First-principles data

1. amorphous InGaZnO4, O atom (bonded to 1 In, 1 Ga and 1 Zn; 1.66 Å from the defect) at interstitial H (charge -1; as a hydroxyl; nearest metals Zn at 2.3 Å, Ga at 2.5 Å, Zn at 2.8 Å, Ga at 2.9 Å and Ga at 3.2 Å): LAK on r2SCAN geometries (remark: such values missed their lab check; a learned potential made the glass; it may ionize in a larger cell; metals trap two of the electrons, and in HSE06 such forms are almost never as stable as charge +1; includes a lasting rearrangement of the glass) ¹⁷O C_Q 3.04 MHz